| Crystal | Case | Functional | Remark | Result |
|---|---|---|---|---|
| gaseous LaH2(NH2) | name: amidodihydridolanthanum | ωB97X-D3(BJ) | - | zero-point energy 0.877 eV; lowest harmonic wavenumber 162 cm-1; highest harmonic wavenumber 3608 cm-1 |
| gaseous IrCp2⁻ | singlet, anion of: bis(cyclopentadienyl)iridium | ωB97X-D3(BJ) | - | zero-point energy 4.506 eV |
| gaseous MoCpH(CO)3 | name: tricarbonyl(cyclopentadienyl)hydridomolybdenum | ωB97X-D3(BJ) | - | zero-point energy 3.229 eV |
| gaseous SnH2(tBu)⁻ | singlet, anion of: (tert-butyl)dihydridotin | ωB97X-D3(BJ) | - | zero-point energy 3.587 eV |
| gaseous Sn(NH2)2⁻ | doublet, anion of: diamidotin | ωB97X-D3(BJ) | - | zero-point energy 1.317 eV; lowest harmonic wavenumber 114 cm-1; highest harmonic wavenumber 3598 cm-1 |
| gaseous Al(NEtMe)3⁻ | doublet, anion of: tris(ethylmethylamido)aluminium | ωB97X-D3(BJ) | the ion is at best metastable | zero-point energy 8.988 eV |
| gaseous IF2⁻ | singlet, anion of: iodine difluoride | ωB97X-D3(BJ) | - | zero-point energy 0.077 eV |
| gaseous COBr2⁺ | doublet, in loosely held pieces, cation of: carbonyl bromide | ωB97X-D3(BJ) | - | zero-point energy 0.245 eV |